Simulation summary

aqueous-phase hydrolysis of the Si-N linkage by H$_3$O⁺ in the SiF$_3$-N(CH$_3$)SiH$_3$ cluster representing SiCN, associative attack at 1 molar etchant, with 3 more water molecules included explicitly by r2SCAN-D4/SMD//B3LYP-D4 (remark: this method missed its lab check; no saddle was found, so a constrained structure stands in for it) => Gibbs energy of the first transition state relative to the separated reactants (Si-O forms, 25 °C) 56.7 kJ/mol, Gibbs energy of the fourth transition state relative to the separated reactants (Si-N breaks, 25 °C) 17.5 kJ/mol
B–O bond cleavage in B(OH)F-OSi(OH)$_3$ (a borosilicate glass cluster model) by H$_2$PO$_4$⁻ in aqueous solution, associative attack at 1 molar etchant, with 3 more water molecules included explicitly by r2SCAN-D4/SMD//B3LYP-D4 (remark: this method missed its lab check; no saddle was found, so a constrained structure stands in for it) => Gibbs energy of the first transition state relative to the separated reactants (B-O forms, 25 °C) 4.1 kJ/mol
Si–Ge bond cleavage in SiF$_3$-Ge(SiH$_3$)$_3$ (a cluster model of SiGe) by HF$_2$⁻ in aqueous solution, associative attack at 1 molar etchant, with 3 more water molecules included explicitly by ωB97M-V/SMD//B3LYP-D4 (remark: this method missed its lab check; the vibrations don't confirm a saddle) => Gibbs energy of the first transition state relative to the separated reactants (Si-F forms, 25 °C) 19.6 kJ/mol
aqueous Si-N bond scission in Si(SiH$_3$)$_2$(NH$_2$)-NHSiH$_3$, a silicon-rich nitride cluster, by the HF$_2$⁻ anion, associative attack at 1 molar etchant, with 3 more water molecules included explicitly by r2SCAN-D4/SMD//B3LYP-D4 (remark: this method missed its lab check; in ωB97M-V/SMD it lies below a neighboring minimum, so is no barrier from that side) => Gibbs energy of the first transition state relative to the separated reactants (Si-F forms, 25 °C) 24.6 kJ/mol, Gibbs energy of the third transition state relative to the separated reactants (H transfer, 25 °C) -3.2 kJ/mol
Si–O bond-breaking reaction in H$_3$PO$_4$-assisted aqueous hydrolysis of a low-k organosilicate, modeled by the Si(CH$_3$)(OH)$_2$-OH cluster, associative attack at 1 molar etchant, with 3 more water molecules included explicitly by ωB97M-V/SMD//B3LYP-D4 (remark: this method missed its lab check; in ωB97M-V/SMD it lies below a neighboring minimum, so is no barrier from that side) => Gibbs energy of the first transition state relative to the separated reactants (Si-O forms and 2 H transfers, 25 °C) 75.6 kJ/mol
the aqueous cleavage of the Si-H bond of Si(OSiH3)2(SiH3)-H (a cluster model of silicon's native oxide) by NH2O⁻, 3 further explicit waters, etchant at 1 mol/L, associative path by ωB97M-V/SMD//B3LYP-D4 (remark: this method missed its lab check; no saddle was found, so a constrained structure stands in for it) => Gibbs energy of the first transition state relative to the separated reactants (Si-O forms, 25 °C) 28.1 kJ/mol
In–As bond cleavage in In(OH)$_2$(H$_2$O)-AsH$_2$ (a cluster model of InAs) by HF in aqueous solution, extra explicit waters: 4, etchant: 1 M, path: new group binds to the metal first by ωB97M-V/C-PCM//B3LYP-D4 (remark: this method missed its lab check; no saddle was found, so a constrained structure stands in for it; includes the metal's uptake of water; the metal may hold too few waters) => Gibbs energy of the first transition state relative to the separated reactants (In-F forms, 25 °C) 8.6 kJ/mol
OH⁻ attack on the Si-Si bond of SiF$_3$-SiH$_2$CH$_3$ in aqueous solution (carbon-doped silicon cluster model), associative attack at 1 molar etchant, with 3 more water molecules included explicitly by ωB97M-V/C-PCM//B3LYP-D4 (remark: this method missed its lab check) => Gibbs energy of the first transition state relative to the separated reactants (Si-O forms and 2 H transfers, 25 °C) 35.8 kJ/mol, Gibbs energy of the first intermediate relative to the separated reactants (adduct, 25 °C) -64.6 kJ/mol, Gibbs energy of the second transition state relative to the separated reactants (Si-Si breaks, 25 °C) 25.6 kJ/mol, Gibbs energy of the second intermediate relative to the separated reactants (with the bond broken and a new group on the center, 25 °C) 12.8 kJ/mol, Gibbs energy of the third transition state relative to the separated reactants (2 H transfers, 25 °C) 21.9 kJ/mol, Gibbs energy of the product complex relative to the separated reactants (25 °C) -180.4 kJ/mol
the aqueous cleavage of the Si-Br bond of Si(SiH3)3-Br (a cluster model of silicon after a halogen's etch) by HO2⁻ (keeping its O-O bond), 3 further explicit waters, etchant at 1 mol/L, associative path by PBE0-D3(BJ)/SMD//B3LYP-D4 (remark: this method missed its lab check; no saddle was found, so a constrained structure stands in for it) => Gibbs energy of the first transition state relative to the separated reactants (Si-O forms, 25 °C) 25.3 kJ/mol, Gibbs energy of the second transition state relative to the separated reactants (Si-Br breaks, 25 °C) -52.5 kJ/mol
the aqueous oxidation of the Si-Si bond of SiH2(SiH3)-SiH3 (a cluster model of silicon) by HO2⁻, 2 further explicit waters, etchant at 1 mol/L, multistep oxidation by DLPNO-CCSD(T)/CBS//B3LYP-D4 plus ωB97M-V/SMD solvation (remark: this method missed its lab check; the vibrations don't confirm a saddle) => Gibbs energy of the first transition state relative to the separated reactants (Si-O forms, 25 °C) 36.6 kJ/mol
the aqueous oxidation of the Si-H bond of Si(SiH3)F2-H (a cluster model of silicon) by H2O2 with HF, 3 further explicit waters, etchant at 1 mol/L, its parts already together, multistep oxidation by ωB97M-V/SMD//B3LYP-D4 (remark: this method missed its lab check; in ωB97M-V/SMD it lies below a neighboring minimum, so is no barrier from that side) => Gibbs energy of the first transition state relative to the separated reactants (Si-O forms and H transfer, 25 °C) 34.9 kJ/mol
aqueous-phase hydrolysis of the Si-O linkage by H$_3$O⁺ in the Si(GeH$_3$)$_3$-OH cluster representing SiGe, associative attack at 1 molar etchant, with 3 more water molecules included explicitly by ωB97M-V/SMD//B3LYP-D4 (remark: this method missed its lab check; in ωB97M-V/SMD it lies below a neighboring minimum, so is no barrier from that side; probably too high, as the hydronium must stay beside the bond) => Gibbs energy of the first transition state relative to the separated reactants (Si-O forms and H transfer, 25 °C) 58.6 kJ/mol, Gibbs energy of the second transition state relative to the separated reactants (Si-O breaks and H transfer, 25 °C) 59.6 kJ/mol
the aqueous cleavage of the Si-N bond of Si(CH3)(NH2)2-NHSiH3 (a cluster model of SiCN) by two HF, 3 further explicit waters, etchant at 1 mol/L, its parts already together, associative path by PBE0-D3(BJ)/SMD//B3LYP-D4 (remark: this method missed its lab check; in ωB97M-V/SMD it lies below a neighboring minimum, so is no barrier from that side) => Gibbs energy of the first transition state relative to the separated reactants (Si-F forms, 25 °C) 5.2 kJ/mol, Gibbs energy of the second transition state relative to the separated reactants (2 H transfers, 25 °C) -39.5 kJ/mol
the aqueous oxidation of the Si-Si bond of Si(SiH3)F2-SiH3 (a cluster model of silicon) by HO2⁻, 1 further explicit water, etchant at 1 mol/L, multistep oxidation by DLPNO-CCSD(T)/CBS//B3LYP-D4 plus ωB97M-V/SMD solvation (remark: this method missed its lab check; no saddle was found, so a constrained structure stands in for it; with so few waters the separated reactants lie too high, so the etchant seems too reactive) => Gibbs energy of the first transition state relative to the separated reactants (Si-O forms, 25 °C) 24.7 kJ/mol
Si–O bond cleavage in SiH$_2$(GeH$_3$)-OH (a cluster model of SiGe) by HF in aqueous solution, associative attack at 1 molar etchant, with 3 more water molecules included explicitly by r2SCAN-D4/SMD//B3LYP-D4 (remark: this method missed its lab check; in ωB97M-V/SMD it lies below a neighboring minimum, so is no barrier from that side) => Gibbs energy of the first transition state relative to the separated reactants (Si-F forms and 2 H transfers, 25 °C) 47.1 kJ/mol, Gibbs energy of the second transition state relative to the separated reactants (2 H transfers, 25 °C) 42.1 kJ/mol
cleavage of the Si–H bond in the Si(OSiH$_3$)(SiH$_3$)$_2$–H cluster model of native silicon oxide by HF$_2$⁻ in aqueous solution, associative attack at 1 molar etchant, with 3 more water molecules included explicitly by ωB97M-V/C-PCM//B3LYP-D4 (remark: this method missed its lab check; no saddle was found, so a constrained structure stands in for it) => Gibbs energy of the first transition state relative to the separated reactants (Si-F forms, 25 °C) 38.5 kJ/mol